Simulation summary

BEEF-vdW predicts that aluminum on the indium site (Al_In) in InNi2U2 (P4/mbm) (1 of 6 replaced) (remark: doubtful: it includes the strain energy of another functional's geometry) has a substitution energy of -0.4 eV.

DFT-PBEsol predicts that Pt substituting for Au in δ-AuSn (P63/mmc) (1 in 16) has a substitution energy of -0.7 eV.

DFT-r2SCAN gives bromine on the sulfur site (Br_S) (site 4 of 4) in Pt3S4Se4Ta (P3m1) (1 of 12 replaced) (remark: doubtful: it includes the strain energy of another functional's geometry) a substitution energy of -0.1 eV.

r²SCAN+SOC predicts that tantalum on the tungsten site (Ta_W) (site 5 of 5) in MoN6W5 (P3m1) (1 of 20 replaced) (remark: doubtful: it includes the strain energy of another functional's geometry) has a substitution energy of -1.2 eV.